First-principles data

r2SCAN+rVV10 run on monoclinic ordered Hf0.5Ti0.5S2 [C2/m, #12] finished: C11 = 43.3 GPa, C12 = 11.1 GPa, C13 = 32.4 GPa, C22 = 154 GPa, C23 = 28.0 GPa, C33 = 104 GPa
r2SCAN+rVV10 run on LaSbS [P4/nmm] finished: orbital-resolved DOS at EF for La 5d (eV⁻¹ per La atom) = 0.034, orbital-resolved DOS at EF for La 4f (eV⁻¹ per La atom) = 0.015, orbital-resolved DOS at EF for Sb 5s (eV⁻¹ per Sb atom) = 0.031, orbital-resolved DOS at EF for Sb 5p (eV⁻¹ per Sb atom) = 0.17, orbital-resolved DOS at EF for S 3p (eV⁻¹ per S atom) = 0.007
r2SCAN+rVV10 run on orthorhombic Ba2YGaS5 [Cmc21, #36] finished: b-axis hole mass mh,b = 0.85 m_0, mh* (∥ a) = 1.9 m_0, mh* along c = 2.3 m_0
r²SCAN run on orthorhombic SrPd3Al5 [Cmcm, #63] finished: bulk modulus = 95 GPa